| Compound | Symmetry | Case | Functional | Remark | Computed VBM–CBM gap [eV] | experiment |
|---|---|---|---|---|---|---|
| orthorhombic C$_3$H$_7$NO$_2$Se | #19 | constrained to the C$_3$H$_7$NO$_2$S lattice | LDA | - | 4.04 | - |
| MgHg7Te8 | I-42m | on the lattice of MgCd7Te8 | r²SCAN0 | - | 0.92 | - |
| monoclinic BaLaFeBiO$_6$ | #8 | - | HSE06 | - | 0.00 | - |
| H4MnRb2 | I4/mmm, tetragonal | - | HSE06 | not the ground state; doubtful | 0.68 | - |
| tetragonal MgY$_2$Ni$_4$Si$_3$ | #115 | biaxial ε$_∥$ = +0.5%, (110) plane | HSE06 | - | 0.00 | - |
| CaCdOS | P63mc | +1.5% uniaxial strain along [0001], other dimensions held | MN12-SX | - | 2.62 | - |
| AgGaS2 | R-3m | on the lattice of AgInS2 | HSE06 | - | 0.74 | unstrained AgGaS2 (chalcopyrite, I-42d): band gap = 2.69 eV (300 K, direct) |
| orthorhombic MnFe$_3$PtNi$_3$ | #44 | biaxial ε$_∥$ = +0.5%, (001) plane | r2SCAN | - | 0.00 | - |